r2SCAN on HSE06 geometries predicts that an indium–fluorine defect pair (In_Sn–F_O) in rutile tin dioxide [P42/mnm, no. 136] (charge +1, spin 1/2, about Cs symmetry, nucleus: In with 5 O at 2.06 to 2.29 Å and 1 F at 2.32 Å, part of the defect, 2.29 Å from the atom with the most spin) (remark: the isotropic part lacks core polarization) has an isotropic hyperfine coupling constant a_iso for ¹¹⁵In of -58.3 MHz and an anisotropic ¹¹⁵In hyperfine interaction constant b (A∥ = a + 2b) of -1.91 MHz.

CCSD(T)//ωB97X-D3(BJ) predicts that the protolytic elimination of CH4 from SiH(CH3)3 + CH3CH2OH to form SiH(CH3)2(OCH2CH3) in the gas phase has a ΔH of reaction at 298 K of -107.8 kJ/mol.

r²SCAN predicts that the Cu-N pair (Cu on Rh's site and interstitial N) in rhodium [Fm-3m, no. 225] (2.03 Å pair in a 108-site cell, 4 host atoms common to both first shells, N–Rh coordination number 5) has an excess relaxation volume of the pair over the two separated defects combined of -0.4 Å^3, a largest displacement among the host lattice atoms of 0.09 angstrom, a partial charge on copper from Bader analysis of 0.36 e, a shortest Cu-Rh interatomic distance of 2.63 angstrom, an off-center displacement of Cu of 0.10 angstrom and a partial charge on nitrogen from Bader analysis of -0.91 e.

B3LYP-D4/C-PCM predicts that the Si(GeH3)(OH)2-GeH3 + H2O2 reaction in water (Si–Ge bond oxidation, cluster model of SiGe) (single-step oxidation, etchant concentration 1 mol L⁻¹, no added explicit H2O) (remark: this method missed its lab check; ωB97M-V's barriers for Ge and SiGe are far above those from measured etch rates) has a Gibbs free energy at 25 °C of the upper point relative to the lower point (points taken from the ωB97M-V barrier) of 107.7 kJ/mol.

r2SCAN on HSE06 geometries predicts that a palladium atom occupying a zinc lattice site (Pd_Zn) in wurtzite zinc oxide (charge 0, spin 1, about Cs symmetry, nucleus: Zn with 4 O at 1.96 to 1.99 Å, 3.12 Å from the atom with the most spin, mean of 2 alike) (remark: the isotropic part lacks core polarization) has an isotropic hyperfine coupling constant of ⁶⁷Zn of -2.06 MHz and a b(⁶⁷Zn) (hyperfine convention A∥ = a + 2b) of -0.23 MHz.

detailed balance with unit sticking on optB88-vdW//rev-vdW-DF2 predicts that HMe-amd adsorbed on Al-terminated NiAl(100) (HMe-amd: N,N'-dimethylacetamidine) (remark: the same calculation in rev-vdW-DF2 missed its lab check on binding energies) has a common logarithm of the desorption rate coefficient k_des in s⁻¹ at 200 °C of -14.1, a common logarithm of the desorption rate coefficient k_des in s⁻¹ at 300 °C of -8.1 and a common logarithm of the desorption rate coefficient k_des in s⁻¹ at 400 °C of -4.0.

LDA predicts that La/Li-substituted BaTiO3 in the perovskite structure (1 Ba-site La and 1 Ba-site Li per 8 f.u.) (lowest-energy configuration found, zero stress, space group P4mm, pseudocubic axes with a ≤ b ≤ c) (remark: not checked against measurements) has a lattice parameter a of 3.901 angstrom, a b of 3.901 angstrom, a unit-cell dimension c of 3.965 angstrom, a V per formula unit of 60.33 Å^3 and a mean angle subtended at a shared anion by adjacent octahedral cations of 172.6 °.

PBEsol predicts that CaTiO3 (perovskite, 8 f.u. cell, 1 La in place of Ca, 1 Sc in place of Ti) (one quasirandom arrangement, vanishing stress tensor, sp. gr. P1, pseudocubic directions labeled so that a ≤ b ≤ c) (remark: not checked against measurements; the perovskite cell's tilts and polarity may come from its cation order; functionals disagree on how polar it is; includes local shifts around the defects) has a mean polar displacement Δ_Ti along a of 0.010 angstrom, an average polar displacement of Ti along b of 0.052 angstrom and a mean Ti polar displacement along the c axis of 0.023 angstrom.

RPBE ΔSCF on r2SCAN+rVV10 geometries gives an O atom (in OH; bonded to H, and to Pt of the surface) of reacted acetic acid (split into C2H3O (on O and Pt) and OH (on Pt)) on Pt(111), with a quarter layer of O in fcc hollows (2×2) (coverage 0.94 per nm²) (remark: other products may be lower) an O 1s core-level binding energy relative to EF (calibrated against one experimental peak) of 529.42 eV.

r2SCAN+rVV10 gives Mg ad-cluster of 4 atoms on Ag(111) (before reaction with the surface) (remark: this method missed its lab check) an E(heaped or upright) − E(flat-lying) of 0.81 eV.

r²SCAN gives a zirconium–zirconium defect pair (Zr_Al–Zr_Al) in 2H-aluminum nitride (global-minimum configuration found for each charge state) (remark: not checked against measurements) a lowest eigenvalue of the elastic dipole tensor in charge state +1, with the Fermi level at the VBM (positive for lattice expansion) of 21.2 eV, an elastic dipole P_mid (intermediate eigenvalue, positive for outward expansion of the crystal), charge +1, EF = VBM of 25.3 eV and a largest eigenvalue of the defect force-dipole tensor at charge +1, with the Fermi level at the valence band edge (positive when the defect expands the lattice) of 26.8 eV.

RPBE on rescaled r2SCAN geometries predicts that O trapped at a vacancy of N in ZrN [Fm-3m] (O next to 6 Zr, including the vacancy's formation, O taken from O2 gas, removed N referred to the pure element) (remark: not checked against measurements) has an energy of solution ΔE_sol (ZPE not included) of -1.42 eV and a dissolution energy with r2SCAN zero-point correction of -1.40 eV.

LAK on r2SCAN geometries gives an In atom (bonded to 5 O; 2.40 Å from the defect) at an O vacancy (charge +2; the missing O was bonded to 2 In, 1 Ga and 1 Zn; nearest metals In at 2.0 Å, Zn at 2.0 Å, In at 2.4 Å, Ga at 2.6 Å and Ga at 3.6 Å) in non-crystalline In–Ga–Zn oxide with [In]:[Ga]:[Zn] = 2:3:1 (remark: such values missed their lab check, which had only other elements; a learned potential made the glass) a nuclear quadrupole interaction constant C_Q(¹¹⁵In) of 337 MHz.

PBE0-D3(BJ) on r2SCAN+rVV10 geometries predicts that the reaction Hf-O + H2 → Hf-H + H-O of one molecule with one Hf-O bond in amorphous Hf2Si2O5N2 (at one 2.21 Å bond picked for a low transition state, with the attacked Hf bonded to 6 O, and the leaving O to 3 Hf at angles of 99° and 137° to the bond) (remark: not checked against measurements; a learned potential made the glass; the search is unsure in glasses with a metal) has a reactant complex energy with respect to the isolated molecule and the empty glass of -0.25 eV.

HSE06 on r2SCAN geometries predicts that Fe on Si's site at the perfect 60° dislocation in Si [Fd-3m] (Burgers vector 1/2⟨110⟩, line along ⟨110⟩, glide plane (111), core structure: glide set, with a 5/7 ring and its core atoms paired along the line, one defect per 15.4 Å of line) (remark: the same calculation in r2SCAN missed its lab check) has a binding energy to the dislocation (positive = attractive) at a Fermi level 0.23 eV above the VBM of 1.61 eV and a binding energy to the dislocation (positive = attractive) at a Fermi level 0.73 eV above the VBM of 1.28 eV.

LDA predicts that Y/Nb co-substituted Pca2₁ HfO2 (Y on 6.25% of cation sites, Nb on 6.25% of cation sites) ((001) layer under equibiaxial strain of 0%, one Hf28Y2Nb2O64 special quasi-random cell, domain-wall-free polarization reversal through the tetragonal phase) (remark: the same calculation in r2SCAN+rVV10 missed its lab check; real films switch at far lower fields) has an intrinsic coercive field from the maximum slope of the switching path, forward of 14.9 MV/cm and an intrinsic switching field from the maximum slope of the energy path, backward of 15.9 MV/cm.

optB86b-vdW on r2SCAN geometries gives Bi migration by the vacancy mechanism in Mo3Al [Pm-3n] (on Mo's site, paired with a vacancy of Mo) (remark: not checked against measurements; an upper bound; activation energies built on it missed their lab check) an activation energy for migration in three dimensions of 4.26 eV and a peak energy of the highest impurity–vacancy exchange step, measured from the most strongly bound impurity–vacancy pair of 3.25 eV.

PBEsol on HSE06 geometries gives a vacancy–scandium defect pair (V_Ga–Sc_Ga) in hexagonal gallium nitride (charge -1, spin 1, about Cs symmetry, nucleus: Sc with 4 N at 1.97 to 2.16 Å, part of the defect, 4.56 Å from the atom with the most spin) a net unpaired spin inside the atomic Voronoi polyhedron of 0.013 electrons.

DD-PBE0 on r2SCAN geometries predicts that Mn_i in a-SiN:H ([H] = 20 at.%) (charge state +2, EF at midgap, averaged over the lowest-energy site of each cell) (remark: not checked against measurements; the glass is a bond-switching model; the guest binds to a flaw of the glass in some cells) has a formation energy with μ_Mn set to the energy of an isolated Mn atom of -1.53 eV.

r2SCAN on r2SCAN+rVV10 geometries gives intact adsorbed XeF2 on F-terminated m-HfO2(-111) (18.3 F nm⁻²) (adsorbate coverage of 0.76 per nm²) (remark: the surface is metastable, as it has a lower form; a bond of the surface opens) a vacuum-level shift upon adsorption (vs. the adsorbate-free surface) of -0.61 eV.

RPBE//rev-vdW-DF2 predicts that the dissociation of adsorbed SiCl4 into adsorbed SiCl3 and Cl on the N-covered, Si-terminated Mo3Si(110) surface (11.8 N nm⁻²) (supercell area of 1.35 nm²) (remark: the layer has a lower arrangement that the search missed; the surface itself rearranges; counts from the reactant's rearranged layer; may include a further rebuilding of the surface) has an ETS − E(gas-phase reactant) of 0.97 eV.

LAK on r2SCAN geometries gives a Zn atom (bonded to 4 O; 3.02 Å from the defect) at an O vacancy holding one H (charge -1; as H on metal; the missing O was bonded to 2 Ga and 1 Zn; nearest metals Ga at 1.4 Å, Ga at 2.0 Å, Zn at 2.0 Å, Ga at 3.3 Å and Ga at 3.5 Å) in amorphous Ga-Zn oxide (Ga:Zn = 1:1) (remark: such values missed their lab check; a learned potential made the glass; metals trap two of the electrons; includes a lasting rearrangement of the glass) a ⁶⁷Zn quadrupole coupling C_Q (eQV_zz/h) of -11.0 MHz.

r2SCAN on r2SCAN+rVV10 geometries predicts that a surface O atom (bonded to Si, and to Sb of the adsorbate; 0.3 Å below the adsorbate-free surface's top heavy atom) beside the adsorbed product of the step O-Sb(OEt)2* + H2O → O-Sb(OH)(OEt)* + EtOH (earlier: Sb(OEt)3 binds at O-H and loses OEt as EtOH) on OH-terminated α-cristobalite SiO2(101) bearing 4.9 single Si–OH groups per square nanometer (adsorbate coverage of 0.61 per nm²) (remark: the product may have lower forms; less sure, as electrons probably drifted into a level that the hole pulls down) has a Bader charge of O with the core hole (hole charge included) of -0.85 e.

PBEsol gives a nitrogen–carbon defect pair (N_Ge–C_Ge) in diamond-cubic germanium [Fd-3m, no. 227] (charge state -3, C1 symmetry, experimental lattice parameters) a C–N bond length at the defect (64-site supercell, single k-point) of 1.241 angstrom.

LAK on r2SCAN geometries predicts that an O atom (bonded to 2 Ga and 1 Zn; 2.55 Å from the defect) at an O vacancy with one H 2.3 Å away (charge -1; as H on metal; the missing O was bonded to 2 Ga and 1 Zn; the metals nearest to the vacant site are Zn at 1.2 Å, Ga at 1.7 Å, Ga at 2.5 Å, Ga at 3.0 Å and Ga at 3.1 Å) in amorphous Ga-Zn-O with Ga:Zn = 2:1 (remark: such values missed their lab check; a learned potential made the glass; metals trap two of the electrons) has a ¹⁷O quadrupole coupling constant (C_Q) of 5.05 MHz.

PBE0-D3(BJ) on r2SCAN+rVV10 geometries predicts that the reaction Si-O + NH3 → Si-NH2 + H-O of one molecule with one Si-O bond in HfSiO4 in non-crystalline form (for cleavage of an individual 1.59 Å Si–O bond chosen for a low-lying transition state, target Si bearing 4 O, departing O shared by 1 Si and 1 Hf, bridging angle 117°) (remark: a learned potential made the glass; the attacked bond doesn't fully break) has a computed Γ-point band gap of the cell at the transition state of 6.01 eV and a computed zone-centre energy gap of the cell at the product geometry of 6.79 eV.

rev-vdW-DF2 gives Mo(N(CH3)2)4 adsorbed on Mo(321) precovered with 6.6 CO per nm² (1.67 nm² cell) (remark: this method missed its lab check on clean surfaces; the layer rearranges into a higher form than its reference, and a lower one may exist) a ΔE_ads (negative for stable adsorption) of -2.89 eV.

r2SCAN+rVV10 predicts that the etch step (*N)2Si(OH)2 + H2O(g) → (*N)Si(OH)3 + *NH (H2O breaking the Si-N back bond; once the site has reacted with 1 H2O; the site also has a dative bond to *NH2) on β-Si3N4(0001) with 6.0 OH and 6.0 NH per nm² (1.50 nm² cell) (remark: this method missed its lab check on barriers; a higher saddle may lie on the way; includes the relief of any strain from the step before; other bonds change too; the surface is metastable, as it has a lower form) has an Ea (reverse) of 2.18 eV.

harmonic transition-state theory on RPBE//rev-vdW-DF2 gives the SiH2Cl2* → SiHCl2* + H* step on Si-terminated TaSi2(10-12) at a N(CH3)2 precoverage of 3.9 nm⁻² (supercell area of 1.53 nm²) (remark: the layer rearranges into a higher form than its reference, and a lower one may exist; getting through the layer probably has a higher barrier) a log10(sr) at 300 °C, with sr the reactive sticking coefficient without blocking by the layer of -15.2.

harmonic transition-state theory on optB88-vdW//rev-vdW-DF2 gives the reaction Ru(Me-amd)2(CO)2* → Ru(CH3NC(CH3)NCH2)(Me-amd)(CO)2* + H* on Ru(10-15) precovered with 5.9 Si per nm² (1.69 nm² cell, Me-amd: N,N'-dimethylacetamidinate) (remark: the same calculation in rev-vdW-DF2 missed its lab check on clean surfaces' barriers; may be too fast, as any rise to the separated fragments isn't counted) a log10 of the reactive sticking coefficient at 300 °C of 0.0.

HSE06 predicts that a silicon–silicon defect pair (Si_Al–Si_Al) in B3 aluminum arsenide (global-minimum configuration found for each charge state) (remark: not checked against measurements) has a P_min (q = 0), lowest principal value of the elastic dipole tensor Pij (P > 0 for expansion) of -4.8 eV, a middle principal value of the elastic dipole tensor Pij at q = 0 (positive = expands the crystal) of -4.7 eV and a maximum eigenvalue of the elastic dipole tensor Pij for q = 0 (positive = expansive) of 1.4 eV.

optB86b-vdW on r2SCAN geometries predicts that titanium diffusion by exchange with a vacancy in vanadium aluminum carbide [P63/mmc, no. 194] (replacing aluminum, with an aluminum-site vacancy as its partner) (remark: the same calculation in r2SCAN missed its lab check; diffusion in real samples may be far faster) has an activation energy of diffusion with equilibrium vacancies, referenced to bulk Al of 3.89 eV.